First-principles data

low-density amorphous InGaZnO4 (4.75 g/cm³), Ga atom (bonded to 4 O; 3.74 Å from the defect) at interstitial H (charge -1; as a hydroxyl; nearest metals Zn at 2.6 Å, In at 2.8 Å, In at 2.8 Å, Zn at 2.9 Å and Zn at 3.1 Å) by HSE06 on r2SCAN geometries (remark: such values missed their lab check; a learned potential made the glass; it may ionize in a larger cell; metals trap two of the electrons, and in HSE06 such forms are almost never as stable as charge +1) → quadrupole coupling C_Q of ⁷¹Ga -18.7 MHz